Calculated properties

At the r2SCAN+rVV10 level, P63/mmc Ti(10-10) on P4/nmm LaCuOSe(101) shows a shortest interatomic distance across the interface of 1.89 Å and an interface dipole (ID) of 0.667 eV.

At the r2SCAN+rVV10 with HSE06 band edges level, cubic SrO(100) covered by hexagonal MoTe2(0001) shows a valence band offset E_v(film) − E_v(substrate) of 0.199 eV and a conduction band offset E_c(film) − E_c(substrate) of -3.37 eV.

According to r2SCAN+rVV10, two-layer SrPSe3 (remark: this method failed a lab check: work of separation) has an energy per unit area required to separate the layers of 0.227 J m⁻².

According to r2SCAN+rVV10, cubic CoAl(100) on orthorhombic TiGe2(111), lattice match 3 has a work per unit area to separate the interface into two free surfaces of 4.58 J m⁻², a shortest interatomic distance across the interface of 2.27 Å and a contact potential difference of -0.198 eV.

According to r2SCAN+rVV10 with HSE06 band edges, orthorhombic Si2N2O(110) covered by monoclinic HfZrO4(001) [ferroelectric hafnia (100)] has a valence band offset E_v(film) − E_v(substrate) of -1.46 eV and a conduction band offset E_c(film) − E_c(substrate) of -2.39 eV.

According to r2SCAN+rVV10, Ru(0001) on TiC(110) (rock salt structure) has an interfacial separation of 1.41 Å.

According to r2SCAN, delta-WN (P-6m2) has a calculated band gap of 0.0 eV.

According to r2SCAN, without spin-orbit coupling, over all directions, Zn4SeS3 (R3m) has a conduction-band effective mass of 0.19 m_e.

According to r2SCAN+rVV10 with HSE06 band edges, cubic CsPbBr3(110) covered by monoclinic SrBi2O4(100) has a valence band offset E_v(film) − E_v(substrate) of -1.20 eV and a conduction band offset E_c(film) − E_c(substrate) of 1.31 eV.

According to r2SCAN+rVV10, a Pb(111) coating on TiC(001) has a reversible work per unit area to separate the interface into two free surfaces of 1.06 J m⁻², a work of adhesion (capped at twice the metal surface energy) of 0.931 J m⁻², a wetting angle θ of 0 degrees and an interfacial separation of 2.53 Å.

According to r2SCAN+rVV10 with HSE06 band edges, WSe2 on ZrSe2 has a conduction band offset E_c(top layer) − E_c(bottom layer) of 1.35 eV.

According to r2SCAN+rVV10, an Au(001) coating on YF3(010) has an interfacial separation of 2.70 Å.

According to r2SCAN+rVV10 with HSE06 band edges, hexagonal MgTe(10-10) covered by hexagonal WB2(0001), lattice match 3 (remark: this method failed a lab check: a barrier's change between two metals on one substrate) has a φ_Bn of 1.45 eV and a φ_Bp of 1.66 eV.

At the r2SCAN+rVV10 with HSE06 band edges level, Fm-3m Ag(100) on P-3m1 La2O2S(0001) (remark: this method failed a lab check: a barrier's change between two metals on one substrate) shows a φ_Bn of 1.81 eV and a φ_Bp of 2.27 eV.

According to r2SCAN+rVV10, P63/mmc InGaO3(0001) on P63/mmc K3Sb(0001) has a work per unit area to separate the interface into two free surfaces of 1.47 J m⁻², a shortest interatomic distance across the interface of 2.39 Å and an interface dipole (ID) of 1.58 eV.

At the HSE06 with r2SCAN's spin-orbit shift level, monolayer Mo0.5W0.5S2 stacked on monolayer MoSSe shows a calculated band gap of the bottom layer of 1.94 eV and a calculated band gap of the top layer of 2.05 eV.